Simulation summary

Crystal; Symmetry; Theory; Calculated bandgap [eV]
Ge2Sb2S2Te3; R3m; HISS+SOC; 0.46
Ta5Cr; P4/mmm; HSE06; 0.00